First-principles data

Within r2SCAN meta-GGA, Mo on C's site in C (Fd-3m) (charge -1, 1 unpaired electron) (remark: rough, as its electronic state depends on the k-points) is found to have a distance from Mo to C (the 4 nearest C) of 1.86 Å.
Within HSE06 hybrid DFT, Mo replacing Si in zinc-blende carborundum (neutral charge state, spin magnetic moment 2 μB) (remark: from a small supercell, whose images affect the defect strongly) is found to have a distance from Mo to C (the 4 nearest C) of 2.02 Å and a stretching force constant between Mo and C (the 4 nearest C) of 12.2 eV/Å².